PBE0-D3(BJ)/SMD//B3LYP-D4 run on cleavage of the Ga-O bond in Ga(OH)2(H2O)-OSi(OH)3 (a model cluster for Ga silicate) by aqueous HCl, reactants plus 3 explicit H2O, preformed etchant complex conc. 1 M, incoming group attaches to the metal first (remark: this method missed its lab check; the metal has fewer neighbors than in many solids, so may react far more easily than its film; the metal may hold too few waters; ωB97M-V's barriers on metals are below measured ones; forms with a further bridge, which can be much lower, were left out) finished: Gibbs free energy barrier at 25 °C (largest rise from the reactants or any preceding minimum) = 34.3 kJ/mol, decadic logarithm of the Eyring–Polanyi rate per bond in s⁻¹ at 25 °C with the pre-formed etchant complex at 1 mol dm⁻³ = 6.8
ωB97M-V/C-PCM//B3LYP-D4 run on In–P bond cleavage in In(OH)2(H2O)-PH2 (a cluster model of InP) by HF in aqueous solution, 3 additional explicit water molecules, 1 M etchant, pathway in which the metal first binds the incoming group (remark: this method missed its lab check; the metal has fewer neighbors than in many solids, so may react far more easily than its film; the metal may hold too few waters; ωB97M-V's barriers on metals are below measured ones) finished: activation free energy at 25 °C (largest rise from the reactants or any earlier minimum, on or off the pathway) = 92.6 kJ/mol, log10 of the Eyring rate constant per bond (s⁻¹) at 25 °C and 1 M etchant = -3.4
ωB97M-V/SMD//B3LYP-D4 run on hydrolysis of the Ge–O bond in the GeO2 cluster model GeCl(OH)2-OGeH3 by H2O in aqueous solution, associative route in pure H₂O, 3 explicit waters in addition to the reactants (remark: this method missed its lab check) finished: Gibbs free energy barrier at 25 °C (largest rise from the reactants or any preceding minimum) = 28.2 kJ/mol, common logarithm of the transition-state theory (TST) rate per bond per second in pure water at 25 °C = 7.8
LC-ωPBE-D3(BJ)/SMD//B3LYP-D4 run on aqueous cleavage of the Si-N bond of Si(SiH3)(NH2)2-NHSiH3 (a cluster model of silicon-rich nitride) by HF2⁻, 3 additional explicit water molecules, 1 M etchant, associative pathway, not the lowest path found (remark: this method missed its lab check; ωB97M-V's Si-N barriers are far below those from measured etch rates) finished: Gibbs free energy barrier at 25 °C (largest rise from the reactants or any preceding minimum) = 79.0 kJ/mol
PBE0-D3(BJ)/SMD//B3LYP-D4 run on OH⁻-induced splitting of the Ge–N bond in the oxidized germanium nitride surface model Ge(OH)3-NH2 under aqueous conditions, plus 3 explicit H2O, etchant conc. 1 M, proceeding associatively (remark: this method missed its lab check) finished: Gibbs free energy barrier at 25 °C (largest rise from the reactants or any preceding minimum) = 30.8 kJ/mol, log10 of the Eyring rate constant per bond (s⁻¹) at 25 °C and 1 M etchant = 7.4
ωB97M-V/C-PCM//B3LYP-D4 run on the aqueous cleavage of the Ga-As bond of Ga(OH)2(H2O)-AsH2 (a cluster model of GaAs) by acetic acid, 3 further explicit waters, etchant at 1 mol/L, a path on which the metal first binds the new group (remark: this method missed its lab check; a lower path may exist; the metal has fewer neighbors than in many solids, so may react far more easily than its film; the metal may hold too few waters; ωB97M-V's barriers on metals are below measured ones) finished: Gibbs free energy barrier at 25 °C (largest rise from the reactants or any preceding minimum) = 118.3 kJ/mol, log10 of the Eyring rate constant per bond (s⁻¹) at 25 °C and 1 M etchant = -7.9
PBE0-D3(BJ)/SMD//B3LYP-D4 run on the aqueous cleavage of the Si-O bond of SiH(SiH3)2-OH (a cluster model of silicon) by HF, 3 further explicit waters, etchant at 1 mol/L, associative path (remark: this method missed its lab check) finished: Gibbs free energy barrier at 25 °C (largest rise from the reactants or any preceding minimum) = 58.9 kJ/mol, log10 of the Eyring rate constant per bond (s⁻¹) at 25 °C and 1 M etchant = 2.5
r2SCAN-D4/SMD//B3LYP-D4 run on Si-N bond-breaking step for H-rich SiN_x:H or polysilazane (cluster model SiH3-NHSiH3) reacting with the HF/H3O⁺ pair in water, 3 additional explicit water molecules, 1 M preassociated etchant, associative pathway (remark: this method missed its lab check; ωB97M-V's Si-N barriers are far below those from measured etch rates) finished: Gibbs free energy barrier at 25 °C (largest rise from the reactants or any preceding minimum) = 33.0 kJ/mol, decadic logarithm of the Eyring–Polanyi rate per bond in s⁻¹ at 25 °C with the pre-formed etchant complex at 1 mol dm⁻³ = 7.0
ωB97M-V/SMD//B3LYP-D4 run on attack of HF2⁻, accompanied by NH4⁺, that cleaves the Si–O bond of SiF3-OSi(OH)3 (a molecular model of SiO2) in water, 3 additional explicit water molecules, 1 M preassociated etchant, associative pathway (remark: this method missed its lab check) finished: Gibbs free energy barrier at 25 °C (largest rise from the reactants or any preceding minimum) = 16.8 kJ/mol, decadic logarithm of the Eyring–Polanyi rate per bond in s⁻¹ at 25 °C with the pre-formed etchant complex at 1 mol dm⁻³ = 9.9
LC-ωPBE-D3(BJ)/SMD//B3LYP-D4 run on neutral hydrolysis of the Si-N bond in the silicon oxynitride cluster model Si(NHSiH3)(OSiH3)(OH)-NHSiH3 in water, associative route in pure H₂O, 3 explicit waters in addition to the reactants (remark: this method missed its lab check; ωB97M-V's Si-N barriers are far below those from measured etch rates) finished: Gibbs free energy barrier at 25 °C (largest rise from the reactants or any preceding minimum) = 84.6 kJ/mol, common logarithm of the transition-state theory (TST) rate per bond per second in pure water at 25 °C = -2.0
ωB97M-V/C-PCM//B3LYP-D4 run on Si-N bond breaking by HF(aq) plus H3O⁺(aq) in SiCN modeled as a Si(CH3)(OH)2-NHSiH3 cluster, 3 additional explicit water molecules, 1 M preassociated etchant, associative pathway (remark: this method missed its lab check; ωB97M-V's Si-N barriers are far below those from measured etch rates) finished: Gibbs free energy barrier at 25 °C (largest rise from the reactants or any preceding minimum) = 15.7 kJ/mol, decadic logarithm of the Eyring–Polanyi rate per bond in s⁻¹ at 25 °C with the pre-formed etchant complex at 1 mol dm⁻³ = 10.0
r2SCAN-D4/SMD//B3LYP-D4 run on H3PO4-promoted Si–N hydrolysis of the silicon nitride model cluster Si(NH2)2F-N(SiH3)2 in water, plus 3 explicit H2O, etchant conc. 1 M, proceeding associatively (remark: this method missed its lab check; ωB97M-V's Si-N barriers are far below those from measured etch rates) finished: Gibbs free energy barrier at 25 °C (largest rise from the reactants or any preceding minimum) = 24.7 kJ/mol, log10 of the Eyring rate constant per bond (s⁻¹) at 25 °C and 1 M etchant = 8.5
ωB97M-V/C-PCM//B3LYP-D4 run on Si–O bond cleavage in Si(OH)3-OSi(OH)3 (a cluster model of SiO2) by H3PO4 in aqueous solution, 3 additional explicit water molecules, 1 M etchant, associative pathway, not the lowest path found (remark: this method missed its lab check) finished: Gibbs free energy barrier at 25 °C (largest rise from the reactants or any preceding minimum) = 73.4 kJ/mol
LC-ωPBE-D3(BJ)/SMD//B3LYP-D4 run on aqueous-phase Ge–Cl scission of Ge(OH)3-Cl by the OH⁻ ion, plus 3 explicit H2O, etchant conc. 1 M, proceeding associatively (remark: this method missed its lab check) finished: Gibbs free energy barrier at 25 °C (largest rise from the reactants or any preceding minimum) = 37.3 kJ/mol, log10 of the Eyring rate constant per bond (s⁻¹) at 25 °C and 1 M etchant = 6.3
LC-ωPBE-D3(BJ)/SMD//B3LYP-D4 run on the aqueous cleavage of the Si-O bond of Si(OSiH3)3-OH (a cluster model of SiO2) by water, 3 further explicit waters, in pure water, associative path (remark: this method missed its lab check) finished: Gibbs free energy barrier at 25 °C (largest rise from the reactants or any preceding minimum) = 81.0 kJ/mol, common logarithm of the transition-state theory (TST) rate per bond per second in pure water at 25 °C = -1.4
ωB97M-V/C-PCM//B3LYP-D4 run on aqueous cleavage of the Si-N bond of SiF3-N(SiH3)2 (a cluster model of silicon nitride) by water (helped by NH4⁺), plus 3 explicit H2O, etchant conc. 1 M, proceeding associatively (remark: this method missed its lab check; ωB97M-V's Si-N barriers are far below those from measured etch rates) finished: Gibbs free energy barrier at 25 °C (largest rise from the reactants or any preceding minimum) = 54.2 kJ/mol, log10 of the Eyring rate constant per bond (s⁻¹) at 25 °C and 1 M etchant = 3.3